Simulation summary

Calculations on an O atom (bonded to 1 In and 3 Zn; 2.66 Å from the defect) at interstitial H (charge -1; as H on metal; nearest metals Zn at 1.6 Å, Zn at 1.8 Å, Ga at 2.8 Å, Ga at 3.0 Å and In at 3.1 Å) in amorphous InGaZnO4 cooled from the melt at 3 K/ps with LAK on r2SCAN geometries (remark: such values missed their lab check; a learned potential made the glass; usually not the lowest form at this charge) yield a ¹⁷O C_Q of -2.79 MHz.